Formula	Symmetry	System	Theory	Remark	Result
a-InGaZnO$_4$ surface at a coverage of 6.9 OH/nm²	-	band of the symmetric Mo-O stretch of O bonded to Mo (one mode per cell) at the reacting site after the step O-H* + MoO2Cl2 → O-MoO2Cl* + HCl, simulation cell of 1.2 nm²	PBEsol	such values missed their lab check in r2SCAN+rVV10; one small patch, and a learned potential made the glass; the product may have lower forms	wave number (harmonic) 978 cm⁻¹
low quartz (silica)	-	nitrogen–gallium complex (N$_\text{O}$–Ga$_\text{Si}$), ground-state configuration in each charge state	r²SCAN	depends on the cell's size; its two charges lie on unlike sites or axes; not checked against measurements	dε(+1/0)/dP, referenced to the VBM 75 meV/GPa; pressure coefficient of the (+1/0) transition level relative to the conduction band, as depth below the CBM 18 meV/GPa
monoclinic ZrO2	P21/c	Cl on O's site next to F on O's site, charge +1, spin 1/2, on the O site with 3 Zr at a mean 2.09 Å and the O site with 3 Zr at a mean 2.09 Å, about C1 symmetry, nucleus: Zr with 7 O at 2.05 to 2.28 Å, 3.18 Å from the atom with the most spin	HSE06	hardly checked against measurements for such a metal; the orbital term is left out, and may be large; the isotropic part lacks core polarization	⁹¹Zr anisotropic hyperfine coupling constant b (A∥ = a + 2b) -3.90 MHz
oxygen vacancy near the a-ZrO$_2$/a-SiO$_2$ interface	-	interface 2, depth 0.6 Å into a-ZrO$_2$, CN(Si) = 1, CN(Zr) = 2	HISS	one site in one model; the glass itself may hold the carrier; the defect moves or rebonds away from this site; includes a wider rearrangement of the stack; a lower structure may be missing; the same calculation in HSE06 missed its lab check	E(+2/0) − E$_V$, with E$_V$ of amorphous ZrO$_2$ 5.00 eV
diamond-cubic Ge	Fd-3m	B on Ge's site next to N on Ge's site, net spin 2 μB at charge -2 and 1 μB at charge -3	DD-r²SCAN	one charge is never the lowest (negative U); the spin is unsure; it has rearranged away from the named sites; the pair isn't bound at some charges	mass-weighted lattice relaxation ΔQ between the -2 and -3 charge states 2.51 amu^½ Å; largest shift in atomic position between the relaxed -2 and -3 charge states 0.31 Å
ditantalum nitride (Ta$_2$N)	P$\bar{3}$1m	vacancy-mediated migration of magnesium, occupying the Ta lattice site, associated with a missing Ta atom	optB86b-vdW on r²SCAN geometries	not checked against measurements; activation energies built on it missed their lab check	barrier to migration parallel to the (001) plane 3.71 eV; upper bound on the 3D migration barrier 4.21 eV; E$_{saddle}$,max (solute hops) − E$_{min}$ (solute–vacancy pair) 1.56 eV
amorphous In-Ga oxide (In:Ga = 1:2)	-	O atom (bonded to 3 In and 1 Ga; 2.48 Å from the defect) at an O vacancy holding two H (charge 0; as two H on metals; the missing O was bonded to 2 Ga; nearest metals Ga at 1.7 Å, Ga at 1.9 Å, Ga at 2.6 Å, In at 3.4 Å and In at 3.5 Å)	r²SCAN	not checked against measurements; a learned potential made the glass; includes a lasting rearrangement of the glass; with the core hole its sign may differ	O 1s XPS binding energy shift (initial-state approximation) referenced to the mean of all O sites in the defect-free film 0.49 eV; ΔE$_B$(O 1s, initial state) with respect to the same site in the defect-free cell -0.09 eV
In(CH$_2$)(CH$_3$)$_2$ + OH abstraction channel of the gas-phase O + In(CH$_3$)$_3$ reaction	-	-	transition-state theory with Eckart tunneling on ωB97M-V//ωB97X-D3(BJ)	in ωB97M-V at 300 °C it's limited by collisions, so only an upper bound; overstated, as the saddle lies below the reactants; the pair may be trapped as a complex	log10(k$_∞$/k$_{coll}$) at 100 °C 0.0; log10(k$_∞$/k$_{coll}$) at 200 °C 0.0; log10(k$_∞$/k$_{coll}$) at 300 °C 0.0; log10(k$_∞$/k$_{coll}$) at 400 °C 0.0
heavily tellurium-doped AlP (F-43m, 1.5×10²¹ dopant atoms/cm³ on 6.25% of the phosphorus sites)	-	periodically repeated neutral dopants, lattice constants fixed at the undoped r2SCAN values, no SOC	r²SCAN	not checked against measurements	rigid-band Fermi level above the CBM of the pristine host at the same electron density 0.517 eV; electronic density of states at E$_F$ from the undoped band structure, rigidly filled with the same number of conduction electrons 5.4e+21 per eV per cm³
A-type lanthanum oxide	-	cobalt interstitial defect	HSE06	a lower state may be missing; less sure for a partly filled d or f shell; r2SCAN misplaces the host's 4f levels; the host's gap may be too narrow; this method missed its lab check	ε(2+/+) − E$_v$ 2.43 eV; E$_c$ − ε(2+/+) 2.80 eV
oxidation of the Si–Ge bond in SiGe (modeled by the cluster SiH(GeH$_3$)$_2$-GeH$_3$) by H$_2$O$_2$ combined with NH$_3$ in aqueous solution	-	1 mol dm⁻³ preassociated etchant, 3 further water molecules treated explicitly, oxidation in more than one elementary step	PBE0-D3(BJ)/SMD//B3LYP-D4	this method missed its lab check; ωB97M-V's barriers for Ge and SiGe are far above those from measured etch rates	Gibbs free energy barrier at 25 °C (largest rise from the reactants or any preceding minimum) 74.2 kJ mol⁻¹; log10 of the reaction rate per bond in 1/s from the Eyring equation at 25 °C with the preassociated etchant complex at 1 M -0.2
CH on Al/Co-terminated CoAl(110) in the presence of preadsorbed Al(CH$_3$) (7.7 × 10¹⁴ cm⁻²)	-	A = 0.91 nm²	r²SCAN+rVV10//rev-vdW-DF2	the same calculation in rev-vdW-DF2 missed its lab check on clean surfaces; the energy of spin polarization is rev-vdW-DF2's; the slab's lower magnetic state isn't used	formation energy with CH$_4$(g) and H$_2$(g) as reference states 1.75 eV; adsorption energy relative to that on the clean surface (positive = destabilized) 0.86 eV
(0001)-oriented β-Si$_3$N$_4$ covered by NH$_2$ and NH species at respective areal densities of 6.0 and 6.0 per nm²	-	etch step (*N)2SiF2 + PF3(g) → (*N)SiF3 + *N(PF2) (PF3 breaking the Si-N back bond; once the site has reacted with 1 HF; the site also has a dative bond to *NH2), in-plane cell area of 1.50 nm²	HSE06-D3(BJ)//r²SCAN+rVV10	not checked against measurements; other bonds change too	product energy relative to the separated reactants 1.02 eV; reaction energy at the most favourable site found (product relative to separated reactants) 0.36 eV
molybdite (molybdenum trioxide)	-	gold on the molybdenum site	DD-RSH-CAM	the carriers may be the host's own; a charge may not be stable	lowest stable defect charge state -5 e
B substituting for Si at the Σ3 (111)[1-10] symmetric tilt grain boundary in diamond-cubic Si	-	charge state 0, one solute atom per 1.16 nm²	PBEsol	not checked against measurements; a carrier is delocalized, so it depends on the cell's size	solute binding energy at the most stable site relative to a substitutional site in bulk Si, negative if bound 0.00 eV
amorphous Ga-Zn-O with Ga:Zn = 5:1	-	Ga atom (bonded to 4 O; 3.51 Å from the defect) at an O vacancy (charge 0; the missing O was bonded to 3 Ga; nearest metals Ga at 1.4 Å, Ga at 1.6 Å, Ga at 2.0 Å, Ga at 2.8 Å and Zn at 3.1 Å)	LAK on r²SCAN geometries	such values missed their lab check; a learned potential made the glass	⁷¹Ga C_Q 17.3 MHz
4H-SiC	P63mc	F on C's site next to P on C's site, 4H polytype, charge +1, spin 1/2, on the quasi-cubic site of C and the quasi-cubic site of C, about C1 symmetry	r²SCAN on HSE06 geometries	-	summed spin population Σρ(C) 0.25 electrons; summed spin population Σρ(F) 0.06 electrons; summed spin population Σρ(P) 0.02 electrons; summed spin population Σρ(Si) 0.67 electrons
gas-phase ligand exchange TiHCpCl2 + AlH3 → TiH2CpCl + AlH2Cl	-	-	collision-limit rate theory on ωB97M-V//ωB97X-D3(BJ)	not checked against measurements; no saddle was found, and the real rate may be far lower; the pair may be trapped as a complex	upper limit to log10 of the reaction efficiency k/k$_{coll}$ at 100 °C (high-pressure limit) -2.2; upper limit to log10 of the reaction efficiency k/k$_{coll}$ at 200 °C (high-pressure limit) -1.6; upper limit to log10 of the reaction efficiency k/k$_{coll}$ at 300 °C (high-pressure limit) -1.1; upper limit to log10 of the reaction efficiency k/k$_{coll}$ at 400 °C (high-pressure limit) -0.8
the reaction Rh(EtCp)(chd)* → Rh(cyclo[CH2CHCHCHCHCH])(EtCp)* + H* on Rh(211) precovered with 1.1 (EtCp) per nm²	-	1.78 nm² cell, chd: 1,3-cyclohexadiene	RPBE//rev-vdW-DF2	-	TS energy vs. gas-phase reactant 0.69 eV; change in transition-state energy from the clean surface, with both energies relative to the gas 0.51 eV
SiH$_2$I$_2$* → SiHI$_2$* + H* on Br-precovered, Si-terminated Mo$_3$Si(110) (7.4 Br/nm²)	-	A = 1.35 nm²	rev-vdW-DF2	this method missed its lab check on clean surfaces' barriers; the layer rearranges into a higher form than its reference, and a lower one may exist; any barrier to entering the layer is left out; only an estimate, as no saddle converged	TS energy vs. gas-phase reactant 0.46 eV
clean AlAs (110)	-	neutral Si atom on As's site, surface supercell of 1.36 nm²	HSE06-D3(BJ)//r²SCAN+rVV10	r2SCAN+rVV10 missed its lab check	segregation energy from the sixth atomic layer to the top atomic layer, negative if favourable -0.77 eV; segregation energy, 6th atomic layer → 3rd atomic layer (negative = favourable) -0.26 eV; energy change on moving the atom from the sixth to the fourth layer -0.05 eV
gas-phase ion-pair formation e⁻ + Sn(NMe2)4 → Sn(NMe2)3⁻ + NMe2⁺ (rearranged) + e⁻	-	-	r²SCAN-D4//ωB97X-D3(BJ)	not checked against measurements	thermochemical reaction threshold ΔE(0 K) 5.80 eV
tetragonal P4mm PbTiO$_3$(001) ferroelectric capacitor with Au(001) electrodes under short-circuit boundary conditions	-	PbO-terminated film of 17 cation planes between fcc Au electrodes strained to fit it, abrupt single-domain	PBEsol on r²SCAN+rVV10 geometries	not checked against measurements; the electrode is strained by up to 5.7%	E$_z$ in the film (+z along the out-of-plane polarization) -3.1 MV/cm
bare rutile GeO$_2$(110)	-	ordered monolayer of the phosphonic acid C8H19O3P (R-PO(OH)2 → RPO3H* + H*, R = octyl, H* on a surface anion), 2-molecule cell, 3.74 molecules/nm²	rev-vdW-DF2	this kind of calculation missed its lab check; sensitive to the slab's thickness; a proton has passed between the heads, so the equation gives their average form	monolayer thickness (top atom of the uncoated surface to top atom of the molecules, excluding H) 8.6 Å